Within an optimally tuned hybrid with spin-orbit coupling, KZnBe3F9 [P-6c2] is found to have a calculated band gap of 12.80 eV.